Si(OH)₃-SnH₃ + H₂O₂ reaction in water (Si–Sn bond oxidation, cluster model of SiGeSn), 1 M etchant, +3 explicit H2O, multi-step oxidation
functional: PBE0-D3(BJ)/SMD//B3LYP-D4
remark: this method missed its lab check; the vibrations don't confirm a saddle
ΔG_TS1 relative to the sum of the isolated reactants (Si–O bond making, T = 25 °C): 58.5 kJ/mol

(2×2)-O_hcp/Ru(0001) at θ_O = 0.25, surface Ru atom (bonded to H and 9 Ru, and to Al of the adsorbate; 1.2 Å below the adsorbate-free surface's top heavy atom; one of 2 alike) beside reacted AlH3(NMe3) (split into C3H11AlN (on O and Ru) and H (on Ru)), θ = 0.99 nm⁻²
functional: RPBE ΔSCF on r2SCAN+rVV10 geometries
remark: its lab check passed, but had no case like this; other products may be lower
Ru 3d5/2 core-level binding energy relative to EF (calibrated against one experimental peak): 279.73 eV
Ru 3d5/2 chemical shift referenced to the substrate's own Ru 3d5/2 line: -0.27 eV

BH₂OC(CF₃)(CHC(CF₃)(O)) on Cu(111)
functional: RPBE//rev-vdW-DF2
remark: the same calculation in rev-vdW-DF2 missed its lab check; some starts fell apart, so it may be short-lived
chemisorption or physisorption energy (negative if bound): 1.78 eV
formation energy with respect to gaseous BH₃, H₂O, CH₄, HF and H₂: 11.82 eV

short-circuited NbN(111)/HfO₂(001)/NbN(111) capacitor with a polar Pca2_1 film and Nb-terminated electrodes, film thickness 8 cation planes, misfit strain taken up by rock-salt NbN, sharp interfaces, no domain walls, P measured from cubic fluorite
functional: TASK on r2SCAN+rVV10 geometries
remark: the same calculation in HSE06 missed its lab check
electron Schottky barrier height with polarization pointing away from the interface: 1.80 eV
electron barrier Φe at the interface with positive bound polarization charge: 2.50 eV
hole injection barrier at the electrode from which the polarization points away: 4.08 eV
Schottky barrier for holes ΦBp (P toward the contact): 3.39 eV

surface of dried amorphous SiO₂, with exposed Si atoms under strain and 1.4 free OH per square nanometre, Si atom (bonded to 3 O and C, and to O of the surface) of intact adsorbed Si(nPr)(OMe)3, θ = 0.69 nm⁻²
functional: HSE06 ΔSCF on r2SCAN+rVV10 geometries
remark: its lab check passed, but had no case like this; one small patch, and a learned potential made the glass; the surface is metastable, as it has a lower form
EB(Si 2p3/2) (adsorbate-free surface E_vac = 0, calibrated to one experimental line): 108.73 eV
Si 2p3/2 chemical shift referenced to the substrate's own Si 2p3/2 line: -0.12 eV

P42/nmc tetragonal ZrO₂ containing 6.25% cerium on the metal sites, epitaxially strained to the (001) plane of the polar phase at -1% biaxial strain, in its own lowest-energy orientation, single Zr₃₀Ce₂O₆₄ SQS
functional: r2SCAN+rVV10
mean BEC of Ce: 5.42 e
mean BEC of Zr: 5.48 e
mean BEC of O: -2.74 e

gaseous MoHCl4, name: tetrachlorohydridomolybdenum
functional: B2GP-PLYP-D3(BJ)//ωB97X-D3(BJ)
remark: not checked against measurements
IE_v: 8.51 eV
AIE (cation rearranges): 8.22 eV
VEA: 2.72 eV
adiabatic electron affinity (EA_a): 3.39 eV
VDE (anion): 3.74 eV

CH3C(CH3)N adsorbed on Ni(111)
functional: rev-vdW-DF2
net adsorbate charge (Bader partitioning of the electron density): -0.45 e
work-function difference between the surface with and without the adsorbate, one adsorbate per 0.85 nm²: -1.02 eV
highest adsorbate normal-mode frequency (harmonic approximation): 3009 cm-1

the gas-phase dissociative electron attachment e⁻ + RuH2(CO)3 → RuH(CO)3⁻ + H
functional: B2GP-PLYP-D3(BJ)//ωB97X-D3(BJ)
remark: not checked against measurements
thermodynamic threshold (T = 0 K): 0.28 eV

thermal ALD of NiAl on Al/Ni-terminated NiAl(110) from Ni(CH2CHCH2)Cp, then AlCl3, then H2, doses: 10 Pa for 2 s then 100 Pa for 10 s then 100 Pa for 10 s, with 5 s purges
functional: a mean-field microkinetic model on r2SCAN+rVV10//rev-vdW-DF2 (worse than guessing on published processes)
remark: this model missed its lab check; the model has no sink for the precursor's carbon, so any that stays limits growth; no growth of NiAl, with solid C favoured; that may be false, as this functional puts deposition too far uphill; not yet steady
net Al growth per cycle at 100 °C: 0.00 atoms/nm²
net Ni growth per cycle at 100 °C: 0.037 atoms/nm²

In-Ga-O in the amorphous phase (In:Ga at. ratio 1:5), H that isn't a hydroxyl's at an O vacancy holding one H (charge 0; with one electron trapped on metals)
functional: r²SCAN
remark: not checked against measurements; a learned potential made the glass; such forms are almost never the stable ones; some sites may ionize in a larger cell; some sites aren't minima in HSE06
average isotropic ¹H hyperfine coupling constant over 13 sites: 49 MHz
minimum isotropic ¹H HFCC across 13 sites: 6 MHz
maximum isotropic ¹H hyperfine coupling constant over 13 sites: 180 MHz
standard deviation (1σ) of the ¹H isotropic hyperfine coupling constant over 13 sites: 51 MHz
isotropic ¹H hyperfine coupling (mean over the 7 sites where it's bonded to 2 Ga): 22 MHz
isotropic ¹H hyperfine coupling (mean over the 4 sites where it's bonded to 1 In and 1 Ga): 81 MHz

Al₂SiO₅/GaN(0001), mean line of the regular Ga atoms inside the GaN in a stack
functional: HSE06 ΔSCF
remark: one small model of the interface
Ga 2p core-level shift vs. GaCl₃ gas (solid BE from the GaN VBM, gas BE from the vacuum level): -11.12 eV

alpha-AlF3 in R-3c, interstitial Cr
functional: r²SCAN
remark: a lower state may be missing; the guest may have taken a host atom's site
number of unpaired electrons (q = +3): 3
number of unpaired electrons (q = -1): 5
number of unpaired electrons (q = -2): 4
local magnetic moment on the Cr atom in charge state +3, within its PAW sphere: 2.66 μ_B
local magnetic moment on the Cr atom in charge state -1, within its PAW sphere: 3.83 μ_B
local magnetic moment on the Cr atom in charge state -2, within its PAW sphere: 3.39 μ_B

chlorinated monoclinic HfO2(-111), with 2.3 terminal Cl and 6.9 bridging Cl per nm², surface Cl atom (bonded to 2 Hf; 0.5 Å below the surface's top heavy atom; one of 6 alike)
functional: HSE06 ΔSCF on r2SCAN+rVV10 geometries
remark: its lab check passed, but had no case like this
Cl 2p3/2 BE (vs. E_vac, one-point calibration to experiment): 205.02 eV

diamond cubic silicon, substitutional Tc dopant, charge +1, spin 1, about Td symmetry, nucleus: Si with 4 Si at 2.35 to 2.37 Å, 3.89 Å from the atom with the most spin, mean of 12 alike
functional: HSE06
remark: not fully relaxed; the isotropic part lacks core polarization
²⁹Si A-tensor principal component of least magnitude: -8.84 MHz
²⁹Si principal hyperfine coupling constant (intermediate in magnitude): -8.84 MHz
largest-magnitude principal component of A(²⁹Si): -12.7 MHz

zero-bias MIM junction of FE Hf₀.₅Zr₀.₅O₂(001) (Pca2_1) with Mo(110) on both sides, 8 cation planes thick, ordered alloy, bcc Mo strained to fit the film, abrupt single-domain model, polarization counted from cubic fluorite, with 1/2 O added and 1/2 H added for each outermost cation at its top interface, polarized toward the top interface
functional: TASK on r2SCAN+rVV10 geometries
remark: not checked against measurements
out-of-plane E-field in the film (negative if depolarizing): -0.7 MV/cm